Relaxed structures from a DFT study of Zr(cyclo[CCHCHCHCH]) adsorbed on Al-terminated D023-ZrAl3(110)

They can include metastable forms and reference structures, such as a clean host or a free molecule. Learned potentials proposed many of the starting structures, and made any amorphous part.

A slab (Al66C5H4Zr19), relaxed in rev-vdW-DF2 with the first 48 atoms held:
94
Lattice="12.1265 0 0 -0.2084 12.1247 0 0 0 25" pbc="T T F"
Al 6.063 0 6
Al 0.993 1.01 6
Al 8.05 2.021 6
Al 2.979 3.031 6
Al 10.036 4.042 6
Al 4.966 5.052 6
Al -0.104 6.062 6
Al 6.952 7.073 6
Al 1.882 8.083 6
Al 8.938 9.094 6
Al 3.869 10.104 6
Al 10.925 11.114 6
Al 3.529 0.505 7.417
Zr 10.662 1.439 7.417
Zr 5.437 2.602 7.417
Al 0.444 3.537 7.417
Al 7.502 4.546 7.417
Zr 2.508 5.481 7.417
Zr 9.41 6.644 7.417
Al 4.416 7.579 7.417
Al 11.474 8.588 7.417
Zr 6.481 9.523 7.417
Zr 1.256 10.685 7.417
Al 8.389 11.62 7.417
Al 6.063 0 8.834
Al 0.993 1.01 8.834
Al 8.05 2.021 8.834
Al 2.979 3.031 8.834
Al 10.036 4.042 8.834
Al 4.966 5.052 8.834
Al -0.104 6.062 8.834
Al 6.952 7.073 8.834
Al 1.882 8.083 8.834
Al 8.938 9.094 8.834
Al 3.869 10.104 8.834
Al 10.925 11.114 8.834
Zr 3.451 0.581 10.25
Al 10.584 1.516 10.25
Al 5.515 2.525 10.25
Zr 0.522 3.46 10.25
Zr 7.423 4.623 10.25
Al 2.43 5.558 10.25
Al 9.488 6.567 10.25
Zr 4.495 7.502 10.25
Zr 11.396 8.665 10.25
Al 6.403 9.599 10.25
Al 1.334 10.608 10.25
Zr 8.467 11.543 10.25
Al 8.055 2.05 11.618
Al 10.036 4.044 11.578
Al 12.017 6.064 11.588
Al 1.874 8.078 11.583
Al 3.873 10.096 11.562
Al 6.045 0.005 11.652
Al 0.993 1.027 11.719
Al 2.965 3.016 11.72
Al 4.978 5.066 11.716
Al 6.942 7.072 11.716
Al 8.949 9.111 11.728
Al 10.919 11.102 11.719
Zr 5.443 2.607 13.032
Zr 1.264 10.678 13.034
Zr 10.64 1.433 13.09
Zr 2.497 5.487 13.053
Zr 9.41 6.666 13.064
Zr 6.479 9.529 13.082
Al 8.338 11.645 13.06
Al 3.481 0.557 13.371
Al 0.509 3.463 13.431
Al 7.457 4.595 13.383
Al 4.494 7.502 13.428
Al 11.414 8.658 13.363
Al 10.05 4.066 14.221
Al -0.105 6.072 14.242
Al 1.883 8.081 14.234
Al 3.848 10.079 14.195
Al 8.037 2.046 14.309
Al 5.943 0.031 14.514
Al 2.983 3.008 14.537
Al 4.989 5.043 14.531
Al 6.964 7.038 14.543
Al 1.041 0.992 14.553
Al 11.007 11.088 14.627
Al 8.952 9.156 14.678
Zr 8.469 11.775 15.804
C 6.174 11.907 16.447
H 6.292 9.666 16.629
C 6.615 10.643 16.983
H 6.91 1.861 17.145
C 7.055 0.786 17.239
C 7.566 10.865 18.01
C 7.92 0.147 18.168
H 8.079 10.102 18.593
H 8.562 0.639 18.898

A slab (Al66C5H4Zr19), relaxed in rev-vdW-DF2 with the first 48 atoms held:
94
Lattice="12.1265 0 0 -0.2084 12.1247 0 0 0 25" pbc="T T F"
Al 6.063 0 6
Al 0.993 1.01 6
Al 8.05 2.021 6
Al 2.979 3.031 6
Al 10.036 4.042 6
Al 4.966 5.052 6
Al -0.104 6.062 6
Al 6.952 7.073 6
Al 1.882 8.083 6
Al 8.938 9.094 6
Al 3.869 10.104 6
Al 10.925 11.114 6
Al 3.529 0.505 7.417
Zr 10.662 1.439 7.417
Zr 5.437 2.602 7.417
Al 0.444 3.537 7.417
Al 7.502 4.546 7.417
Zr 2.508 5.481 7.417
Zr 9.41 6.644 7.417
Al 4.416 7.579 7.417
Al 11.474 8.588 7.417
Zr 6.481 9.523 7.417
Zr 1.256 10.685 7.417
Al 8.389 11.62 7.417
Al 6.063 0 8.834
Al 0.993 1.01 8.834
Al 8.05 2.021 8.834
Al 2.979 3.031 8.834
Al 10.036 4.042 8.834
Al 4.966 5.052 8.834
Al -0.104 6.062 8.834
Al 6.952 7.073 8.834
Al 1.882 8.083 8.834
Al 8.938 9.094 8.834
Al 3.869 10.104 8.834
Al 10.925 11.114 8.834
Zr 3.451 0.581 10.25
Al 10.584 1.516 10.25
Al 5.515 2.525 10.25
Zr 0.522 3.46 10.25
Zr 7.423 4.623 10.25
Al 2.43 5.558 10.25
Al 9.488 6.567 10.25
Zr 4.495 7.502 10.25
Zr 11.396 8.665 10.25
Al 6.403 9.599 10.25
Al 1.334 10.608 10.25
Zr 8.467 11.543 10.25
Al 8.043 2.011 11.58
Al 10.032 4.036 11.587
Al 12.021 6.057 11.585
Al 1.882 8.084 11.579
Al 5.865 12.119 11.612
Al 0.995 1.02 11.704
Al 2.983 3.038 11.71
Al 4.986 5.064 11.721
Al 6.936 7.061 11.723
Al 8.954 9.105 11.722
Al 3.867 10.09 11.657
Al 10.918 11.101 11.711
Zr 9.42 6.628 13.045
Zr 6.476 9.528 13.045
Al 3.49 0.533 13.067
Zr 10.677 1.434 13.06
Zr 5.455 2.579 13.075
Zr 2.51 5.481 13.053
Zr 1.258 10.686 13.075
Al 7.435 4.611 13.429
Al 4.454 7.558 13.399
Al 11.419 8.636 13.403
Al 8.452 11.556 13.379
Al 0.553 3.435 13.459
Al 8.091 2.028 14.224
Al 10.055 4.039 14.235
Al -0.102 6.05 14.232
Al 1.883 8.077 14.226
Al 5.905 12.121 14.281
Al 3.856 10.151 14.394
Al 4.962 5.104 14.542
Al 6.931 7.069 14.534
Al 8.947 9.095 14.526
Al 10.879 11.069 14.514
Al 3.041 3.065 14.6
Al 0.854 1.004 14.822
Zr 3.658 0.584 15.814
C 1.455 0.732 16.705
H 1.35 10.608 16.766
C 1.714 11.563 17.14
H 2.097 2.768 17.438
C 2.235 1.689 17.458
C 2.769 11.723 18.07
C 3.176 0.994 18.266
H 3.325 10.925 18.561
H 3.902 1.442 18.944

A slab (Al66C5H4Zr19), relaxed in rev-vdW-DF2 with the first 48 atoms held:
94
Lattice="12.1265 0 0 -0.2084 12.1247 0 0 0 25" pbc="T T F"
Al 6.063 0 6
Al 0.993 1.01 6
Al 8.05 2.021 6
Al 2.979 3.031 6
Al 10.036 4.042 6
Al 4.966 5.052 6
Al -0.104 6.062 6
Al 6.952 7.073 6
Al 1.882 8.083 6
Al 8.938 9.094 6
Al 3.869 10.104 6
Al 10.925 11.114 6
Al 3.529 0.505 7.417
Zr 10.662 1.439 7.417
Zr 5.437 2.602 7.417
Al 0.444 3.537 7.417
Al 7.502 4.546 7.417
Zr 2.508 5.481 7.417
Zr 9.41 6.644 7.417
Al 4.416 7.579 7.417
Al 11.474 8.588 7.417
Zr 6.481 9.523 7.417
Zr 1.256 10.685 7.417
Al 8.389 11.62 7.417
Al 6.063 0 8.834
Al 0.993 1.01 8.834
Al 8.05 2.021 8.834
Al 2.979 3.031 8.834
Al 10.036 4.042 8.834
Al 4.966 5.052 8.834
Al -0.104 6.062 8.834
Al 6.952 7.073 8.834
Al 1.882 8.083 8.834
Al 8.938 9.094 8.834
Al 3.869 10.104 8.834
Al 10.925 11.114 8.834
Zr 3.451 0.581 10.25
Al 10.584 1.516 10.25
Al 5.515 2.525 10.25
Zr 0.522 3.46 10.25
Zr 7.423 4.623 10.25
Al 2.43 5.558 10.25
Al 9.488 6.567 10.25
Zr 4.495 7.502 10.25
Zr 11.396 8.665 10.25
Al 6.403 9.599 10.25
Al 1.334 10.608 10.25
Zr 8.467 11.543 10.25
Al 6.063 0 11.613
Al 8.056 2.02 11.579
Al 10.039 4.045 11.586
Al 12.02 6.06 11.585
Al 1.88 8.087 11.578
Al 1.009 1.023 11.724
Al 2.959 3.013 11.719
Al 4.957 5.045 11.679
Al 6.942 7.043 11.717
Al 8.975 9.111 11.734
Al 3.869 10.109 11.655
Al 10.924 11.108 11.709
Zr 5.447 2.595 13.037
Zr 2.492 5.497 13.048
Zr 9.417 6.641 13.048
Zr 6.491 9.52 12.986
Zr 10.654 1.449 13.053
Zr 1.273 10.674 13.056
Al 3.474 0.556 13.371
Al 0.51 3.475 13.417
Al 7.43 4.623 13.405
Al 4.51 7.513 13.38
Al 11.402 8.658 13.412
Al 8.438 11.561 13.391
Al 8.059 2.035 14.239
Al 10.032 4.056 14.241
Al 12.009 6.072 14.236
Al 1.875 8.085 14.228
Al 6.033 0.073 14.311
Al 3.845 10.121 14.426
Al 1.023 1.018 14.547
Al 2.97 3.007 14.542
Al 4.937 5.02 14.464
Al 10.917 11.115 14.521
Al 8.954 9.085 14.592
Al 6.993 7.029 14.722
Zr 6.381 9.769 15.898
C 6.547 7.489 16.608
H 4.292 7.556 16.616
C 5.233 7.913 17.033
H 8.553 8.098 17.442
C 7.471 8.218 17.446
C 5.354 8.891 18.049
C 6.74 9.095 18.296
H 4.535 9.404 18.552
H 7.159 9.776 19.036
